Simulation summary

r2SCAN gives an O atom (bonded to 2 In, 1 Ga and 1 Zn; 2.72 Å from the defect) at interstitial H (charge +1; as a hydroxyl; nearest metals Zn at 2.3 Å, In at 2.6 Å, In at 2.6 Å, In at 2.6 Å and In at 3.0 Å) in a-InGaZnO (In:Ga:Zn = 3:1:1) (remark: such values missed their lab check; a learned potential made the glass; the structure isn't a minimum in HSE06; includes a lasting rearrangement of the glass) a ¹⁷O quadrupolar coupling constant C_Q of 2.12 MHz and an electric-field-gradient (EFG) asymmetry η of 0.79.
LAK on r2SCAN geometries predicts that an O atom (bonded to 2 In and 2 Zn; 2.61 Å from the defect) at an O vacancy (charge +2; the missing O was bonded to 4 In; nearest metals In at 2.1 Å, In at 2.3 Å, In at 2.5 Å, In at 2.6 Å and In at 3.3 Å) in In-Zn-O in the amorphous phase (In:Zn at. ratio 2:1) (remark: such values missed their lab check; a learned potential made the glass) has a ¹⁷O quadrupolar coupling constant C_Q of 3.50 MHz.
r2SCAN with semicore states gives an O atom (bonded to 2 In and 2 Zn at 2.00 to 2.18 Å) in amorphous In-Zn oxide (In:Zn = 1:2) (defect-free, quenched sample 6) (remark: such values missed their lab check; a learned potential made the glass) a ¹⁷O quadrupolar coupling constant C_Q of -3.25 MHz.
HSE06 on r2SCAN geometries predicts that an O atom (bonded to 3 Ga; 3.29 Å from the defect) at an O vacancy with one H 3.9 Å away (charge -1; as H on metal; the missing O was bonded to 2 Ga and 2 Zn; the metals nearest to the vacant site are Ga at 1.4 Å, Ga at 1.7 Å, Ga at 2.1 Å, Ga at 3.0 Å and Ga at 3.6 Å) in Ga-Zn-O in the amorphous phase (Ga:Zn at. ratio 5:1) (remark: such values missed their lab check; a learned potential made the glass; metals trap two of the electrons) has a ¹⁷O quadrupolar coupling constant C_Q of 5.50 MHz.
HSE06 on r2SCAN geometries predicts that an O atom (bonded to 3 Zn; to 1 Ga and 2 Zn without the defect; 1.54 Å from the defect) at interstitial H (charge -1; as a hydroxyl; nearest metals Zn at 2.2 Å, Zn at 2.3 Å, Zn at 2.4 Å, Zn at 2.5 Å and Zn at 2.8 Å) in Ga-Zn-O in the amorphous phase (Ga:Zn at. ratio 1:1) (remark: such values missed their lab check; a learned potential made the glass; metals trap two of the electrons; includes a lasting rearrangement of the glass) has a ¹⁷O quadrupolar coupling constant C_Q of 2.91 MHz.
LAK on r2SCAN geometries predicts that an O atom (bonded to 1 Ga and 3 Zn; 2.84 Å from the defect) at an O vacancy (charge 0; the missing O was bonded to 1 Ga and 2 Zn; nearest metals Ga at 1.5 Å, Zn at 1.5 Å, Zn at 1.8 Å, Ga at 3.1 Å and Zn at 3.2 Å) in Ga-Zn-O in the amorphous phase (Ga:Zn at. ratio 1:5) (remark: such values missed their lab check; a learned potential made the glass) has a ¹⁷O quadrupolar coupling constant C_Q of -3.22 MHz.
LAK on r2SCAN geometries gives an O atom (bonded to 3 Ga at 1.83 to 2.01 Å) (the 5th highest in coupling of 5 such) in Ga2O3 in the amorphous phase (defect-free, quenched sample 6) (remark: such values missed their lab check; a learned potential made the glass) a ¹⁷O quadrupolar coupling constant C_Q of 4.31 MHz.
r2SCAN gives an O atom (bonded to 2 In and 1 Ga; 3.15 Å from the defect) at interstitial H (charge -1; as H on metal; nearest metals In at 1.8 Å, Zn at 2.1 Å, Ga at 2.7 Å, Zn at 3.1 Å and Ga at 3.5 Å) in a-InGaZnO (In:Ga:Zn = 3:2:1) (remark: such values missed their lab check; a learned potential made the glass; usually not the lowest form at this charge) a ¹⁷O quadrupolar coupling constant C_Q of 5.71 MHz and an electric-field-gradient (EFG) asymmetry η of 0.23.
r2SCAN with semicore states gives an O atom (bonded to 4 Zn at 1.95 to 2.05 Å) in a-InGaZnO (In:Ga:Zn = 1:1:4) (defect-free, quenched sample 6) (remark: such values missed their lab check; a learned potential made the glass) a ¹⁷O quadrupolar coupling constant C_Q of 2.21 MHz.
LAK on r2SCAN geometries predicts that an O atom (bonded to 1 In and 2 Zn at 1.86 to 2.09 Å) in amorphous In-Ga-Zn oxide (In:Ga:Zn = 2:1:3) (defect-free, quenched sample 3) (remark: such values missed their lab check; a learned potential made the glass) has a ¹⁷O quadrupolar coupling constant C_Q of 3.45 MHz.
HSE06 on r2SCAN geometries predicts that an O atom (bonded to 1 In and 2 Ga; 1.90 Å from the defect) at interstitial H (charge +1; as a hydroxyl; nearest metals Ga at 2.4 Å, Ga at 2.5 Å, Ga at 2.5 Å, Ga at 2.6 Å and In at 3.2 Å) in In-Ga-O in the amorphous phase (In:Ga at. ratio 1:1) (remark: such values missed their lab check; a learned potential made the glass) has a ¹⁷O quadrupolar coupling constant C_Q of 4.57 MHz.
LAK on r2SCAN geometries predicts that an O atom (bonded to 3 In and 1 Ga at 1.89 to 2.46 Å) in In-Ga-O in the amorphous phase (In:Ga at. ratio 2:1) (defect-free, quenched sample 4) (remark: such values missed their lab check; a learned potential made the glass) has a ¹⁷O quadrupolar coupling constant C_Q of 2.75 MHz.
LAK on r2SCAN geometries gives an O atom (bonded to 1 In and 3 Ga at 1.94 to 2.23 Å) in In-Ga-O in the amorphous phase (In:Ga at. ratio 1:2) (defect-free, quenched sample 3) (remark: such values missed their lab check; a learned potential made the glass) a ¹⁷O quadrupolar coupling constant C_Q of 1.41 MHz.
r2SCAN with semicore states predicts that an O atom (bonded to 4 In at 2.12 to 2.53 Å) in a-InGaZnO (In:Ga:Zn = 2:1:2) (defect-free, quenched sample 7) (remark: such values missed their lab check; a learned potential made the glass) has a ¹⁷O quadrupolar coupling constant C_Q of -3.64 MHz.
HSE06 on r2SCAN geometries predicts that an O atom (bonded to 1 In, 1 Ga and 2 Zn; 3.21 Å from the defect) at an O vacancy holding one H (charge +1; as H on metal; the missing O was bonded to 1 In, 1 Ga and 1 Zn; nearest metals Ga at 1.9 Å, Zn at 1.9 Å, In at 2.2 Å, Ga at 3.5 Å and Ga at 3.5 Å) in amorphous InGaZnO4 (cooled at 3 K/ps) (remark: such values missed their lab check; a learned potential made the glass) has a ¹⁷O quadrupolar coupling constant C_Q of 2.73 MHz.
HSE06 on r2SCAN geometries predicts that an O atom (bonded to 3 Ga; 3.49 Å from the defect) at interstitial H (charge +1; as a hydroxyl; nearest metals Zn at 2.4 Å, Ga at 2.4 Å, Ga at 2.5 Å, Zn at 2.6 Å and Ga at 2.7 Å) in amorphous Ga-Zn oxide (Ga:Zn = 2:1) (remark: such values missed their lab check; a learned potential made the glass) has a ¹⁷O quadrupolar coupling constant C_Q of 3.79 MHz.